DFT results

Compound & Space group & Functional & Calculated energy gap [eV] \\
\hline
RbF2 & I4/mmm & HSE06 & 3.98 \\
Y3GaTe6 & Fdd2 & HSE06 & 0.94 \\